Calculated properties

When a Ga atom (with a share of the trapped electrons; neighbours O at 1.89, 1.92, 2.09 and 2.28 Å; nearest metal In at 3.01 Å; 1.72 Å from the defect) at an O vacancy (charge 0; the missing O was bonded to 2 In and 1 Ga; nearest metals Ga at 1.7 Å, In at 2.0 Å, In at 2.5 Å, Zn at 2.9 Å and In at 3.0 Å) in non-crystalline InGaZnO4 formed by cooling at 270 kelvin per picosecond is calculated with LAK on r2SCAN geometries (remark: such values missed their lab check; a learned potential made the glass), the quadrupole coupling C_Q of ⁷¹Ga is 18.0 MHz and the field-gradient asymmetry η is 0.51. We ran rev-vdW-DF2//r2SCAN+rVV10 on the reaction O-H* + O-MoOCl3* → (O)2MoOCl2* + HCl (later ligand exchange; following O-H* + MoOCl4 → O-MoOCl3* + HCl; the grafted Mo is bonded to one O and one OH of the surface) on amorphous SiO2 with 4.1 OH/nm² (1.45 nm² cell) (remark: r2SCAN+rVV10 missed its lab check on barriers; one patch of a glass that a learned potential made) and found that its activation barrier is 1.03 eV and its reverse barrier (from the adsorbed products) is 0.69 eV. When hcp Ru(11-20) with a flat, clean surface (primitive surface cell) is calculated with LAK + Boltzmann transport (remark: the same calculation in r2SCAN missed its lab check), the diffuseness 1 - p of electron scattering (share of drift momentum lost, 0 if specular) is 0.660, the added resistivity times thickness per surface of a thick film (averaged over current directions) is 5.07 μΩ cm nm, the added resistivity times thickness per surface of a thick film (current along [0001]) is 2.65 μΩ cm nm, the added resistivity times thickness per surface of a thick film (current along [1-100]) is 7.49 μΩ cm nm, the diffuseness 1 - p of electron scattering (share of drift momentum lost, 0 if specular) (before relaxation) is 0.655 and the added resistivity times thickness per surface of a thick film (if it were fully diffuse) is 7.68 μΩ cm nm.